DFT results

a ZrPt6Zn5(0 1 0) slab [Cmmm, orthorhombic] (18.0-Å-thick slab) was studied in DFT-r2SCAN, where its density of states within about 0.2 eV of the Fermi level equals 0.398 states/eV per atom. The (11-20) surface of ThCu2P2 [P-3m1] (4.0 Å film) was studied in HSE12s, where its theoretical band gap equals 0.98 eV. Within DFT-PBEsol, a MgBe2P2(11-20) slab [P-3m1, trigonal] (10.9-Å-thick slab) is found to have a theoretical band gap of 0.94 eV. Within B3PW91, NaSr4Ta3O12 [Im-3m, cubic] is found to have a theoretical band gap of 4.95 eV. In3Te4 [P-43m, cubic] was studied in vdW-DF3-opt2, where its density of states within about 0.4 eV of the Fermi level equals 0.533 states/eV per atom. HfCu2Si2 [I4/mmm, tetragonal] was studied in r²SCAN-L, where its density of states within about 0.4 eV of the Fermi level equals 0.275 states/eV per atom. The (110) surface of TiW2CrN2 [P4mm] (8.4 Å film) was studied in DFT-PBEsol, where its surface energy equals 2.27 J/m2. Within PBEsol+SOC, the (11-20) surface of NdCuSi [P63/mmc] (4.1 Å film) is found to have a theoretical band gap of 0.00 eV. A cobalt substitutional on tungsten in hexagonal tungsten mononitride [P-6m2, hexagonal] (on 1 of 18 sublattice sites) was studied in rev-vdW-DF2, where its density of states within about 0.4 eV of the Fermi level equals 0.458 states/eV per atom. a MgAgAs-type LuPtSb(1 1 0) slab (13.7-Å-thick slab) was studied in DFT-PBEsol, where its surface energy equals 1.37 J/m2. Within DFT-HSE06, NaLa2TlTe4 [P2/m, monoclinic] is found to have a theoretical widest gap near the Fermi level of 1.570 eV and a theoretical gap between filled and empty levels of 1.570 eV. Within WC, KTlCl4 [I41/a, tetragonal] is found to have an energy of formation of -1.24 eV/atom.